Task: estimate the r²SCAN+rVV10 result for the band of the wag of CH2 bonded to two C (mixed with the C-C stretch of CH bonded to two C and Ru; bend of CH bonded to two C and Ru; one mode per cell) at the reacting site before the step O-Ru(EtCp)* + N2H4 → O-Ru(NHNH2)* + EtCpH (earlier: Ru(EtCp)(dmpd) binds at O-H and loses dmpd as Hdmpd; dmpd = 2,4-dimethylpentadienyl) on SiO2(101) (α-cristobalite, 4.9 single silanols/nm²) (cell area 1.6 nm²).
Answer: proportion of the band due to the named motion 27 %